DFT results

Calculations on the gas-phase dissociative ionization e⁻ + AuMe(CNMe) → AuMe + CNMe⁺ + 2 e⁻ (CNMe: methyl isocyanide) with r2SCAN-D4//ωB97X-D3(BJ) (remark: not checked against measurements) yield a 0 K thermochemical threshold energy of 13.05 eV.

Calculations on IrS$_2$⁻ formation by electron attachment to gas-phase IrS$_3$ with loss of a neutral sulfur atom with r2SCAN-D4//ωB97X-D3(BJ) (remark: not checked against measurements) yield a 0 K thermochemical threshold energy of 1.33 eV.

Calculations on the gas-phase ion-pair formation e⁻ + ZnCl2(SMe2) → ZnCl2⁻ + Me2S⁺ + e⁻ with ωB97M-V//ωB97X-D3(BJ) (remark: not checked against measurements) yield a 0 K thermochemical threshold energy of 8.23 eV.

With r2SCAN-D4//ωB97X-D3(BJ), we obtain for the gas-phase dissociative ionization e⁻ + Zr(OMe)4(CO) → Zr(OMe)3(CO) + OCH3⁺ (rearranged) + 2 e⁻ (remark: not checked against measurements) a 0 K thermochemical threshold energy of 11.38 eV.

Calculations on TiCl$_3$⁻ formation by electron attachment to gas-phase TiCl$_4$ with loss of a neutral chlorine atom with CCSD(T)//ωB97X-D3(BJ) (remark: not checked against measurements; a large triples correction) yield a 0 K thermochemical threshold energy of 2.00 eV.

With ωB97M-V//ωB97X-D3(BJ), we obtain for the gas-phase ion-pair dissociation e⁻ + ReO$_2$Cl → ReO$_2$⁺ + Cl⁻ + e⁻ (remark: not checked against measurements; a ground state's spin is unsure) a 0 K thermochemical threshold energy of 10.54 eV.

With PBE0-D3(BJ)//ωB97X-D3(BJ), we obtain for the gas-phase dissociative electron attachment e⁻ + GeH3(OH) → GeH2(OH)⁻ + H (remark: not checked against measurements) a 0 K thermochemical threshold energy of 1.75 eV.

With CCSD(T)//ωB97X-D3(BJ), we obtain for dissociative electron attachment to gas-phase MoCl(CO) yielding Cl⁻ and Mo(CO) (remark: not checked against measurements) a 0 K thermochemical threshold energy of 1.30 eV.